RuFeP4 [P2/m]; r2SCAN; unit cell dimension a: 5.023 angstrom; unit-cell parameter b: 2.820 angstrom; lattice constant c: 5.772 angstrom
Cs2PbO2 [P-1], K at the Cs position (KCs) (site 3 of 4), 1 in 16; HSE06; unit cell dimension a: 7.861 angstrom; unit-cell parameter b: 8.203 angstrom; lattice constant c: 10.94 angstrom; mean dopant-site bond length (CN = 5): 3.035 angstrom; lattice volume change on a per-atom basis: -1.271 %